Formula	Case	Method	Remark	Gallium-69 hyperfine parameter along the principal axis of weakest coupling [MHz]	⁶⁹Ga A-tensor eigenvalue of intermediate magnitude [MHz]	Principal value of A(⁶⁹Ga) with the greatest magnitude [MHz]
α-gallium(III) nitride	Zn atom occupying a Ga lattice site (Zn_{Ga}), charge 0, spin 1/2, about Cs symmetry, nucleus: Ga with 4 N at 1.93 to 1.96 Å, 4.62 Å from the atom with the most spin, mean of 2 alike	HSE06	the isotropic part lacks core polarization	-17.0	-20.5	-20.7